Calculated properties

## Ba2Bi2Mg (space group No. 36), substitutional Al impurity at the Mg site (Al_Mg), in the growth environment that most promotes this defect
r2SCAN+rVV10 with HSE06 band edges results
formation energy with Fermi level at valence band top (charge +1): -0.10 eV
formation energy with Fermi level at valence band top (charge 0): 0.84 eV

## Cu3O16P4Sn (space group No. 6), (101) facet, outermost layer 2 O, subsurface O
r²SCAN results
mean surface energy: 0.51 J/m²
mean tensile surface stress averaged over directions: 0.3 N/m